Computed values

Formula	Case	Theory	Remark	Result
adsorbate-free α-Al2O3(0001)	band of the symmetric C-H stretch of CH3 bonded to Si (2 modes per cell) at the reacting site after the step SiMe2(NMe2)2 → SiMe2(NMe2)* + NMe2*, cell covering 1.4 square nanometres	r²SCAN+rVV10	other bonds also changed, which the equation doesn't show; the product may have lower forms	average bond length for the stretching mode 1.095 Å; Cartesian force constant of the bonded pair projected onto the bond axis 29.9 eV/Å²
2×1-reconstructed (100) face of silicon with one hydrogen atom chemisorbed on every dimer atom	band of the C-C stretch of CH bonded to two C (mixed with the bend of CH bonded to two C; the 2nd highest in wavenumber of 4 such; one mode per cell) at the reacting site after the step Si-H* + SiPh(OMe)3 → Si-SiPh(OMe)2* + MeOH, cell covering 1.2 square nanometres	r²SCAN+rVV10	the product may have lower forms	average bond length for the stretching mode 1.393 Å; Cartesian force constant of the bonded pair projected onto the bond axis 31.8 eV/Å²; share of the assigned vibration in the band 72 %
hydroxylated (-111) surface of monoclinic HfO2 with 2.3 terminal OH/nm² and 2.3 bridging OH/nm²	band of the Hf-O stretch of OH bonded to two Hf (mixed with the bend of OH bonded to two Hf; one mode per cell) at the reacting site after the step (O)2HfCl2* + H2O → (O)2HfCl(OH)* + HCl (earlier: HfCl4 binds at O-H and loses Cl as HCl, then the grafted group loses Cl as HCl to another O-H), cell covering 1.3 square nanometres	rev-vdW-DF2	the product may have lower forms	average bond length for the stretching mode 2.040 Å
SiO2(101) (α-cristobalite, 4.9 single silanols/nm²)	band of the Al-C stretch of CH3 bonded to Al (mixed with the antisymmetric Al-O stretch of O bonded to two Al and C; one mode per cell) at the reacting site after the step O-SiMe3* + [AlMe2(OiPr)]2 → O-Al2Me3(OiPr)2* + SiMe4 (earlier: SiMe3(NMe2) binds at O-H and loses NMe2 as HNMe2), cell covering 1.6 square nanometres	r²SCAN+rVV10	the product may have lower forms	average bond length for the stretching mode 1.949 Å; Cartesian force constant of the bonded pair projected onto the bond axis 12.5 eV/Å²
Mo(110) with no preadsorbed species	band of the symmetric C-H stretch of CH3 bonded to three Mo (one mode per cell) at the reacting site after the step GaMe3 → GaMe2* + Me*, cell covering 1.1 square nanometres	rev-vdW-DF2	the product may have lower forms	average bond length for the stretching mode 1.132 Å
Ru(0001) with no preadsorbed species	band of the C-H stretch of CH bonded to two C and Ru (7 modes per cell) at the reacting site after the step RuCp2 → C10H9Ru* + H* (RuCp2 dissociates at a C-H bond of a ring), cell covering 1.0 square nanometres	rev-vdW-DF2	the product may have lower forms	average bond length for the stretching mode 1.090 Å
hydroxylated MgO(111), with 13.1 bridging OH per nm²	band of the symmetric C-H stretch of CH3 bonded to N (one mode per cell) at the reacting site after the step O-H* + Hf(NMe2)4 → O-Hf(NMe2)3* + HNMe2, 0.9 nm² cell	rev-vdW-DF2	the product may have lower forms	average bond length for the stretching mode 1.113 Å
bare AlN(10-10)	band of the C-H stretch of CH3 bonded to N (the 5th highest in wavenumber of 6 such; one mode per cell) at the reacting site after the step Hf(NMe2)4 → Hf(NMe2)3* + NMe2*, 0.9 nm² cell	rev-vdW-DF2	the product may have lower forms	average bond length for the stretching mode 1.115 Å
(SH + H)/Ge(100)-(2×1) with one pair on every dimer and all pairs oriented alike along the row	band of the S-H stretch of SH bonded to Ge (one mode per cell) at the reacting site before the step S-H* + SiMe3(NMe2) → S-SiMe3* + HNMe2, cell covering 1.3 square nanometres	rev-vdW-DF2	-	average bond length for the stretching mode 1.359 Å
(110) surface of GaAs with one OH group bonded to each outermost gallium and one hydrogen atom to each outermost arsenic	band of the symmetric Mo-O stretch of O bonded to Mo (one mode per cell) at the reacting site after the step O-H* + MoO2Cl2 → O-MoO2Cl* + HCl, cell covering 1.4 square nanometres	DFT-PBEsol	the product may have lower forms	average bond length for the stretching mode 1.709 Å
amorphous Si3N4 with 4.3 F and 4.3 NH per nm²	band of the antisymmetric Si-N stretch of NH bonded to two Si (one mode per cell), 1.2 nm² cell	DFT-PBEsol	one small patch, and a learned potential made the glass	average bond length for the stretching mode 1.692 Å
a-InGaZnO4 with 6.9 surface OH sites per nm²	band of the Ga-O stretch of O bonded to Ga and Si (one mode per cell) at the reacting site before the step O-SiH2(NHtBu)* + H2O → O-SiH2(OH)* + tBuNH2 (earlier: SiH2(NHtBu)2 binds at O-H and loses NHtBu as tBuNH2), cell covering 1.2 square nanometres	DFT-PBEsol	one small patch, and a learned potential made the glass	average bond length for the stretching mode 1.799 Å
bare Al(111)	band of the symmetric Si-C stretch of CH3 bonded to Si (one mode per cell) at the reacting site after the step SiMe3* → SiMe2* + Me* (earlier: SiMe3(NMe2) dissociates at its bond to NMe2), 1.1 nm² cell	rev-vdW-DF2	the product may have lower forms	average bond length for the stretching mode 1.932 Å